Simulation summary

Formula & Space group & System & Method & DOS near EF (about ±0.2 eV) [states/eV per atom] & Strain energy Es [meV atom⁻¹] & Average in-plane stress (tensile positive) [GPa] \\
\hline
B20 AlPt & P213 & +1.6% biaxial strain in the (111) plane, other dimensions held & HSE06 & 0.164 & 10.14 & 6.775 \\